With r2SCAN, we obtain for Sr3NiZn2Sb4 (space group R-3m) an E_f of -0.56 eV per atom.

Calculations on LaCoInO5 (space group P-1) with r2SCAN+U yield an E_f of -2.08 eV per atom.

With r2SCAN, we obtain for Rh3F4 (space group P-1) (remark: the magnetic order is undecided) a magnetization M of 0.03 μ_B/atom.

Calculations on AlTiTaO6 (space group P321) with Slack's formula on r2SCAN's elastic constants yield a lattice thermal conductivity estimated with the Slack equation at 300 K of 11.1 W/mK.

With r2SCAN, we obtain for Ba2CrRuO6 (space group P63mc) a magnetization M of 0.40 μ_B/atom.

With r2SCAN, we obtain for VMo2N4 (space group P21212) an average volume per atom of 10.4 Å³ per atom.

Calculations on Sc3Zr3CoSb2 (space group P-62m) with PBEsol yield a bulk elastic modulus of 97 GPa.

Calculations on CaMg2Be6Al3N9 (space group P63) with HSE06 yield a theoretical VBM–CBM gap of 4.53 eV.

Calculations on TmFePt6 (space group P4/mmm) with r2SCAN (remark: 4f moments left out) yield a magnetization M of 0.64 μ_B/atom.

With r2SCAN+rVV10, we obtain for CuHgPCl (space group P21/c) an E_f of -0.30 eV per atom.

With r2SCAN, we obtain for CuNiS4 (space group P21/c) a largest local moment of 1.20 μB, a magnetization of 0.00 T, a magnitude of the spin polarization at the Fermi level of 0.00 % and a ferromagnetic stabilization energy relative to the lowest competing magnetic order of -29 meV per magnetic atom.

Calculations on Cu2TiO5 (space group C2/c) with r2SCAN yield a largest local moment of 0.91 μB, a magnetization of 0.00 T and a ferromagnetic stabilization energy relative to the lowest competing magnetic order of -32 meV per magnetic atom.

Calculations on Ti3AlN (space group Cmcm) with r2SCAN yield an E_f of -1.09 eV per atom.

With r2SCAN, we obtain for FeCo (space group R-3m) a magnetization μ_0M (r2SCAN) of 2.39 T, an anisotropy field μ0H_A (self-consistent r2SCAN) of -1.9 T, a (BH)max upper limit (r2SCAN, self-consistent) of 0 kJ/m³ and a magnetic hardness parameter κ (self-consistent r2SCAN) of 0.00.

Calculations on La2Cr2B3 (space group Cm) with r2SCAN yield an E_f of -0.26 eV per atom.

With r2SCAN, we obtain for NbCrPt5 (space group Cm) a magnetization M of 0.00 μ_B/atom.